Task: estimate the r²SCAN+U result for monoclinic Sr$_{3}$CoRuO$_{6}$ [C2/c] (at 600 K).
Answer: phonon frequency below which 50% of the heat is carried for a grain size of 100 nm 64 1/cm and phonon frequency below which 90% of the heat is carried for a grain size of 100 nm 200 1/cm